First-principles data

PET-OMat-S (machine-learned potential) gives Zr6B2CS3 in C2/m a lowest optical phonon at the zone centre (negative if imaginary) of 115.1 cm⁻¹.

PET-OMat-S (machine-learned potential) predicts that FeCo4Ni4 in I4/mmm has a lowest optical phonon at the zone centre (negative if imaginary) of 164.0 cm⁻¹.

MACE-MPA-0 (machine-learned potential) predicts that IrNi5 in C2/m has a lowest optical phonon at the zone centre (negative if imaginary) of 128.7 cm⁻¹.

rev-vdW-DF2 gives Sb2SSe2 in R-3m a lowest optical phonon at the zone centre (negative if imaginary) of 50.20 cm⁻¹.

PET-OMat-S+D3(BJ) (machine-learned potential) predicts that MgMn2O8 in P-3m1 has a lowest optical phonon at the zone centre (negative if imaginary) of -61.40 cm⁻¹.

DFT-PBEsol predicts that SrNi2Ga2 in I4/mmm has a lowest optical phonon at the zone centre (negative if imaginary) of 72.37 cm⁻¹.

PET-MAD-S 1.6 (machine-learned potential) predicts that CsAlTe2 in C2/c has a lowest optical phonon at the zone centre (negative if imaginary) of 25.95 cm⁻¹.

SevenNet-0+D3(BJ) (machine-learned potential) gives In2TeSe in P-3m1 a lowest optical phonon at the zone centre (negative if imaginary) of 11.77 cm⁻¹.

MACE-MPA-0 (machine-learned potential) gives CaNiAsN in P4/nmm a lowest optical phonon at the zone centre (negative if imaginary) of 100.6 cm⁻¹.

DFT-r2SCAN predicts that CaIrCoSi2 in I-4m2 has a lowest optical phonon at the zone centre (negative if imaginary) of 179.9 cm⁻¹.

rVV10 gives NbSeSI2 in P-1 a lowest optical phonon at the zone centre (negative if imaginary) of 53.92 cm⁻¹.

PET-OMat-S (machine-learned potential) predicts that LaY4Au5 in P4/mmm has a lowest optical phonon at the zone centre (negative if imaginary) of 26.11 cm⁻¹.

DFT-PBEsol gives Co2Ag2Cu in C2/m a lowest optical phonon at the zone centre (negative if imaginary) of 104.8 cm⁻¹.

DFT-PBEsol gives Zr4TiN5 in I4/m a lowest optical phonon at the zone centre (negative if imaginary) of 155.8 cm⁻¹.

DFT-PBEsol gives Ag3Cu4 in R-3m a lowest optical phonon at the zone centre (negative if imaginary) of 39.73 cm⁻¹.

PET-MAD-S 1.6 (machine-learned potential) predicts that CaPt2GaSi in P4/nmm has a lowest optical phonon at the zone centre (negative if imaginary) of 48.53 cm⁻¹.

DFT-PBEsol predicts that CaYS2 in P63/mmc has a lowest optical phonon at the zone centre (negative if imaginary) of 73.13 cm⁻¹.

PET-OMat-S (machine-learned potential) predicts that Mn5FeCo6 in Cmmm has a lowest optical phonon at the zone centre (negative if imaginary) of 145.3 cm⁻¹.

MACE-MPA-0 (machine-learned potential) gives Ir2CoAl in P3m1 a lowest optical phonon at the zone centre (negative if imaginary) of 67.86 cm⁻¹.

MACE-MPA-0 (machine-learned potential) predicts that SrCo2N2 in I4/mcm has a lowest optical phonon at the zone centre (negative if imaginary) of 53.65 cm⁻¹.

DFT-PBEsol gives TiNi3Zn2 in P4/mmm a lowest optical phonon at the zone centre (negative if imaginary) of 106.0 cm⁻¹.

PET-OMat-S (machine-learned potential) gives Zr2Ti2VN5 in I4mm a lowest optical phonon at the zone centre (negative if imaginary) of 103.9 cm⁻¹.

MACE-MPA-0 (machine-learned potential) gives HfTaSi in I4/mmm a lowest optical phonon at the zone centre (negative if imaginary) of 89.58 cm⁻¹.

DFT-PBEsol predicts that Pd2Ni3 in R-3m has a lowest optical phonon at the zone centre (negative if imaginary) of 69.38 cm⁻¹.

PET-OMat-S (machine-learned potential) gives Rh5Sn in C2/m a lowest optical phonon at the zone centre (negative if imaginary) of 116.3 cm⁻¹.

PET-MAD-S 1.6 (machine-learned potential) predicts that Pd6CuGa5 in P2/m (remark: doubtful: it relaxed to a cell whose proportions differ from the given one's by over 8%) has a lowest optical phonon at the zone centre (negative if imaginary) of 39.54 cm⁻¹.

PET-MAD-S 1.6 (machine-learned potential) gives Mo4Rh5Zn in P4/mmm a lowest optical phonon at the zone centre (negative if imaginary) of 57.66 cm⁻¹.

MACE-MPA-0+D3(BJ) (machine-learned potential) gives WMoSSe3 in P2/m a lowest optical phonon at the zone centre (negative if imaginary) of 19.36 cm⁻¹.

DFT-PBEsol predicts that Ti6AuAs2 in P-62m has a lowest optical phonon at the zone centre (negative if imaginary) of 106.7 cm⁻¹.

DFT-PBEsol gives ZrPtGa2 in Pnma a lowest optical phonon at the zone centre (negative if imaginary) of 60.50 cm⁻¹.

PET-MAD-S 1.6 (machine-learned potential) gives Tl2S2Te in Cmc2_1 a lowest optical phonon at the zone centre (negative if imaginary) of 23.69 cm⁻¹.

MACE-MPA-0 (machine-learned potential) gives TiPd8 in I4/mmm a lowest optical phonon at the zone centre (negative if imaginary) of 102.5 cm⁻¹.